Formula	Theory	Remark	Metal–substrate distance [angstrom]
Fe(110) on SiO2(100) (rutile structure)	r2SCAN+rVV10	-	1.90
Sn-terminated SrSnO3(010) covered by Al(111)	r2SCAN+rVV10	-	1.48
V(110) on Al2O3(01−12) (corundum structure)	r2SCAN+rVV10	-	1.85
Ir(111) on Sr2TiO4(001) (K2NiF4 structure)	r2SCAN+rVV10	the interface didn't stay intact	2.33
LaAlO3(10−10) covered by Ni(001)	r2SCAN+rVV10	-	1.49
PbWO4(001) covered by Bi(0001)	r2SCAN+rVV10	-	2.65
CaTiO3(001) covered by Ir(111)	r2SCAN+rVV10	-	2.05
Tl(0001) on Hf-ended SrHfO3(010) (orthorhombic perovskite structure)	r2SCAN+rVV10	-	2.64
MoN(10−11) covered by Co(0001)	r2SCAN+rVV10	-	1.75
CuAlO2(01−12) covered by Mo(110)	r2SCAN+rVV10	-	1.82
ZnWO4(010) covered by Bi(0001)	r2SCAN+rVV10	-	2.67
baddeleyite-type HfO2(111) covered by Na(110)	r2SCAN+rVV10	-	1.91
NaCl(001) covered by CoAl(110)	r2SCAN+rVV10	-	2.62
CuPd(110) on HfSiO4(100) (zircon structure)	r2SCAN+rVV10	-	1.84
V(110) on CaO(110) (rock salt structure)	r2SCAN+rVV10	-	2.16
La2SiO5(−101) covered by Pt(111)	r2SCAN+rVV10	-	2.05